Simulation summary

With DFT (PBEsol), we obtain for ordered RuSi0.5Ge1.5 in P3m1 a lowest optical phonon at the zone centre (negative if imaginary) of 32.68 cm⁻¹.
With DFT (PBEsol), we obtain for HfAlC2 in P4/mmm (+2.4% uniaxial strain along [001], other dimensions held) a lowest optical phonon at the zone centre (negative if imaginary) of 107.5 cm⁻¹.
Calculations on TiVC2 in P63/mmc with MACE-MPA-0 (machine-learned potential) yield a lowest optical phonon at the zone centre (negative if imaginary) of 178.0 cm⁻¹.
With r2SCAN meta-GGA, we obtain for CaScLi2Ga2 in P-3m1 (+4.5% biaxial strain in the (0001) plane, other dimensions held) a lowest optical phonon at the zone centre (negative if imaginary) of 67.85 cm⁻¹.
With SevenNet-0 (machine-learned potential), we obtain for Mg2AlTaO6 in Fm-3m a lowest optical phonon at the zone centre (negative if imaginary) of -312.1 cm⁻¹.
Calculations on NaCu2VSe4 in P-42m (on the lattice of AgCu2VSe4) with HSE06 hybrid DFT yield a lowest optical phonon at the zone centre (negative if imaginary) of 24.16 cm⁻¹.
With DFT (PBEsol), we obtain for MgCd2S3 in P-3m1 (-0.5% biaxial strain in the (0001) plane) a lowest optical phonon at the zone centre (negative if imaginary) of 79.29 cm⁻¹, a mean lattice thermal conductivity at 300 K of 2.300 W/(m K), a lattice thermal conductivity across the c axis at 300 K of 2.370 W/(m K), a lattice thermal conductivity along the c axis at 300 K of 2.160 W/(m K) and a mean lattice thermal conductivity at 300 K with a single isotope of each element of 2.309 W/(m K).
Calculations on Co2RhNi3Mg6 in Immm (+2% biaxial strain in the (001) plane, other dimensions held) with PET-MAD-S 1.6 (machine-learned potential) yield a lowest optical phonon at the zone centre (negative if imaginary) of 61.26 cm⁻¹.